At the HSE06 level, TiBi<sub>2</sub>AlO<sub>6</sub> (titanium bismuth aluminum oxide) [R3] shows a formation energy from the elements of -2.01 eV atom⁻¹.